At the GFN1-xTB (tight binding) level, Si5C [P2/m] (-2.25% biaxial strain in the (001) plane) shows a density of electronic states g(E) within roughly 0.4 eV on either side of the Fermi level of 0.173 states/eV per atom, an E(ε) − E(0) of 12.48 meV per atom and a mean in-plane stress σ<sub>∥</sub> (positive = tensile) of -4.998 GPa.

According to rev-vdW-DF2+SOC, hafnium vanadium selenide (Hf<sub>3</sub>VSe<sub>8</sub>) [R-3m, No. 166] (remark: doubtful) has a density of electronic states g(E) within roughly 0.4 eV on either side of the Fermi level of 0.378 states/eV per atom and a maximum spin magnetic moment on a single atom of 1.251 μB.

According to rMS-RPBEl, Ir<sub>4</sub>Mn intermetallic [C2/m, No. 12] has a density of electronic states g(E) within roughly 0.4 eV on either side of the Fermi level of 0.835 states/eV per atom and a maximum spin magnetic moment on a single atom of 3.060 μB.

According to r2SCAN, FeCo<sub>9</sub>Pt<sub>2</sub> intermetallic [P3m1, No. 156] has a density of electronic states g(E) within roughly 0.4 eV on either side of the Fermi level of 0.757 states/eV per atom, a degree of spin polarisation around E<sub>F</sub> of -65.91 % and a maximum spin magnetic moment on a single atom of 3.049 μB.